Computed values

With r2SCAN meta-GGA, we obtain for hexagonal ZnO (P63mc) with B substituting for 2.78% of the Zn atoms (1.2×10²¹ cm⁻³) (periodic array of neutral dopants, at the undoped r2SCAN lattice, no spin-orbit coupling) (remark: the same calculation in HSE06 missed its lab check) a rise of the absorption edge (undoped host with as many electrons in rigid bands) of 1.353 eV, an optical effective mass (undoped host with as many electrons in rigid bands) of 0.470 m_e and a unscreened plasma energy (undoped host with as many electrons in rigid bands) of 1.86 eV.
With ωB97X-D3(BJ), we obtain for gaseous WS2 (name: tungsten disulfide) (remark: a ground state's spin is unsure) a Hirshfeld charge on the W atom of 0.42 e, a Hirshfeld charge on each S atom of -0.21 e, a Hirshfeld spin population on the W atom of 1.99 and a Hirshfeld spin population on each S atom of 0.01.
Calculations on a single Ag atom adsorbed on the Cl-passivated Si(100)-2×1 surface with one Cl per dimer atom with transition-state theory on PBEsol with r2SCAN+rVV10's prefactor (remark: the same calculation in r2SCAN+rVV10 missed its lab check on barriers) yield a rate per path of hopping in the second easiest direction (25 °C) of 14000 s⁻¹, a rate per path of hopping in the second easiest direction (100 °C) of 510000 s⁻¹, a rate per path of hopping in the second easiest direction (250 °C) of 3.1e+07 s⁻¹ and a rate per path of hopping in the second easiest direction (400 °C) of 3e+08 s⁻¹.
Calculations on a single Ru adatom on Ti(0001) under 3% of biaxial compression with DFT (PBEsol) (remark: the clean slab's structure differs between functionals) yield a distance to the nearest Ti atom (at its lowest site) of 2.32 Å, a height above the clean surface's outermost atom (at its lowest site) of 1.18 Å and a magnitude of its Hirshfeld spin moment (at its lowest site) of 0.00 μB.
Calculations on Si on W's site in amorphous WN (mean over sites) with r2SCAN meta-GGA (remark: a learned potential made the glass) yield a Bader charge of Si of 2.09 e, a Bader volume of Si of 7.6 Å³, a magnetic moment of Si of 0.0 μB and a distance from Si to its nearest atom of 1.76 Å.
Calculations on Zn(C2H5)2F/W(110) with rev-vdW-DF2 (remark: an adsorbate has partly split; some starts fell apart, so it may be short-lived) yield a C-H bond length within the adsorbate of 1.17 Å and a Zn-F bond length within the adsorbate of 2.25 Å.
With HSE06 hybrid DFT, we obtain for La on Zr's site in a stack of monoclinic ZrO2(010) between TiN(001) electrodes (10.7 Å from the electrode's outer plane at interface 2, in the monoclinic ZrO2, at a site bonded to 7 O, 9.2×10¹³ per cm²) (remark: one site in one model) a charge state at the electrode's Fermi level of -1 e, a number of Bader electrons that the electrode gains from the defect of -0.37, a length of the La atom's shortest bond, to O of 2.28 Å and a Bader charge of the La atom of 2.18 e.
Calculations on the gas-phase ion-pair formation e⁻ + iPrOH → (CH3)2COH⁺ + H⁻ + e⁻ (parent molecule: isopropanol) with PBE0-D3(BJ)//ωB97X-D3(BJ) (remark: not checked against measurements) yield a thermochemical threshold energy at 0 K of 9.34 eV.
Calculations on an In atom (bonded to 6 O at 2.15 to 2.48 Å) in amorphous In-Ga-Zn-O (In:Ga:Zn = 2:2:1) (defect-free, quenched sample 7) with HSE06 on r2SCAN geometries (remark: such values missed their lab check, which had only other elements; a learned potential made the glass; the sign means little, as η is near 1) yield a quadrupole coupling C_Q of ¹¹⁵In of -187 MHz.
With PBEsol on r2SCAN+rVV10 geometries, we obtain for a freestanding (112)-oriented tetragonal Hf0.5Zr0.5O2 (P42/nmc) thin film with a thickness of 8 cation layers (indexed on a 3.6 × 3.6 × 5.2 Å cell, Hf and Zr in alternate planes, with 3 HF taken up on each face per 37 Å² cell) (remark: not checked against measurements; it may have no barrier to the lower form; rough, as the bare film leaves this phase; only metastable) an energy change from the bare film (per HF taken up, negative if favorable) of -1.791 eV.
With rev-vdW-DF2, we obtain for C2H4 on the Al-terminated CuAl2(001) slab (θ phase, initial N adatom density 10.9 per nm²) (1.46 nm² cell) (remark: the surface itself rearranges; may include a further rebuilding of the surface) a shortest bond from adsorbate C to surface Al of 2.00 Å, a longest C-H bond length within the adsorbate of 1.11 Å and a C-C bond length within the adsorbate of 1.57 Å.
With r2SCAN meta-GGA, we obtain for an In atom (with a share of the trapped electrons; neighbours O at 2.15, 2.19, 2.23 and 2.34 Å; nearest metal Zn at 2.61 Å; 3.88 Å from the defect) at interstitial H (charge -1; as a hydroxyl; nearest metals Zn at 2.3 Å, Zn at 2.6 Å, Zn at 2.6 Å, In at 2.7 Å and Ga at 3.0 Å) in amorphous In-Ga-Zn oxide (In:Ga:Zn = 5:1:3) (remark: a learned potential made the glass; it may ionize in a larger cell; metals trap two of the electrons, and in HSE06 such forms are almost never as stable as charge +1) a gain of s electrons in the atom's sphere (relative to the same atom without the defect) of 0.15.
Calculations on the gas-phase reaction CH3C(CH3)NC(CH3)O → CH3C(CH3)N + CH3CO with r2SCAN+rVV10//PBE0-D3(BJ) (remark: not checked against measurements) yield a reaction enthalpy at 298 K of 305.8 kJ/mol.
Calculations on the reaction N-H* + MoOF4 → N-MoOF3* + HF at a full inhibitor layer of acetylacetone (enol) (bound by Hacac + NH2* → C5H7O2* + NH3; 3.4 per nm²) on a-Si3N4 with an areal density of 4.3 per nm² for NH2 and 4.3 per nm² for NH (1.16 nm² cell, gas at 10 Pa) with transition-state theory on HSE06-D3(BJ)//r2SCAN+rVV10 (remark: not checked against measurements; from a constrained structure, not a true saddle; its edge-sharing tetrahedra may be unusually reactive; one patch of a glass that a learned potential made; the slab has a lower form; with estimated vibrations) yield a Arrhenius activation energy of the reaction from the adsorbed state (400 °C) of 1.93 eV, a log10 of the rate constant of the reaction from the adsorbed state in s⁻¹ (400 °C) of -1.2, a log10 of the reverse rate constant in s⁻¹ (400 °C) of 10.5 and a log10 of the reaction probability per collision (400 °C) of -8.6.
With rev-vdW-DF2 on r2SCAN+rVV10 geometries, we obtain for the reaction Si-O + H2O → Si-OH + H-O of one molecule with one Si-O bond in phosphosilicate glass (PSG) with P:Si = 1:8 (Si32P4O74 model) (mean over 3 typical bonds) (remark: the same calculation in r2SCAN+rVV10 missed its lab check on reaction energies; the glass is a bond-switching model; at some sites it includes a lasting rearrangement of the glass) a reaction energy (from the free gas and the empty glass, negative if favourable) of 0.36 eV.
Calculations on the point defect Si_{Hf} in monoclinic HfO2 (charge -1, spin 1/2, about C1 symmetry, nucleus: O with 1 Si at 1.67 Å and 2 Hf at 2.10 to 2.18 Å, 1.67 Å from the atom with the most spin) with PBEsol on HSE06 geometries yield an isotropic ¹⁷O hyperfine coupling a of -47.1 MHz, an axial ¹⁷O hyperfine coupling b (A∥ = a + 2b) of -8.70 MHz, a quadrupole coupling eQVzz/h of ¹⁷O of -2.71 MHz and a net spin on the atom (in its Voronoi cell) of 0.055 electrons.
Calculations on the reaction Ta(OH)2(g) → Ta(OH)(g) + OH(g) with ωB97M-V//ωB97X-D3(BJ) (remark: not checked against measurements; a ground state's spin is unsure) yield a bond dissociation energy at 0 K of 5.86 eV.
Calculations on dissociative electron attachment to gas-phase AuCl(CO) producing AuCl⁻ and CO with ωB97M-V//ωB97X-D3(BJ) (remark: not checked against measurements) yield a thermochemical threshold energy at 0 K of 0.13 eV.
Calculations on the initial uptake of tetrakis(tert-butoxo)hafnium after the inhibitor trimethoxy(propyl)silane (100 Pa; a full layer wherever it stays) on clean copper (111) versus OH-terminated amorphous HfO2 (6.7 OH/nm²) (precursor at 10 Pa) with transition-state theory on r2SCAN+rVV10 (no better than guessing on published processes) (remark: this method missed its lab check on sticking probabilities; first steps on ideal surfaces, not a film's selectivity; one patch of a glass that a learned potential made; this approach missed its lab check on selectivity) yield a log10 of the uptake rate on Cu(111) over that on HfO2 (150 °C) of 38.3.
Calculations on a Zn atom (bonded to 4 O at 1.94 to 2.02 Å) in amorphous InZnO_x (In/Zn = 1/1) (defect-free, quenched sample 4) with HSE06 on r2SCAN geometries (remark: such values missed their lab check; a learned potential made the glass) yield a quadrupole coupling C_Q of ⁶⁷Zn of -15.0 MHz.
Calculations on a nearest-neighbor H_{i}–H_{i} pair in MgO [Fm-3m] (charge -1, spin 1/2, about D2h symmetry, nucleus: Mg with 6 O at 2.05 to 2.12 Å, 3.88 Å from the atom with the most spin, mean of 4 alike) with DD-PBE0 on HSE06 geometries (remark: this charge is never the stable one) yield a quadrupole coupling eQVzz/h of ²⁵Mg of -1.89 MHz and a net spin on the atom (in its Voronoi cell) of 0.001 electrons.
Calculations on the dissociation step *CHCCHCCH → *CHCCH + *CHC on the (110) facet of Mo with RPBE//rev-vdW-DF2 (remark: the barrier may be too low, as DFT didn't follow the whole path) yield an activation barrier from the adsorbed reactant of 1.16 eV.
Calculations on an O atom (neighbours Ga at 1.83 Å (which has 4 O), Zn at 1.86 Å (4 O), In at 2.08 Å (5 O); 3.05 Å from the defect) at an O vacancy holding one H (charge +1; as H on metal; the missing O was bonded to 2 In, 1 Ga and 1 Zn; nearest metals In at 2.0 Å, In at 2.2 Å, Ga at 2.3 Å, Zn at 2.9 Å and Ga at 3.3 Å) in amorphous In-Ga-Zn-O (In:Ga:Zn = 3:1:2) with HSE06 ΔSCF on r2SCAN geometries (remark: not checked against measurements; a learned potential made the glass; without the cell's charged background, about 0.2 eV higher per unit of positive charge) yield a core-level O 1s binding-energy shift (relative to its element's mean in the defect-free film) of 0.18 eV.
Calculations on fcc Rh Σ11 (113)[1-10] symmetric tilt grain boundary containing Si solute (substituting for Rh 2.3 Å from the boundary plane, one solute atom per 0.84 nm²) with r2SCAN meta-GGA (remark: this method missed its lab check) yield a segregation energy from a substitutional site in bulk Rh (negative if bound) of 0.06 eV.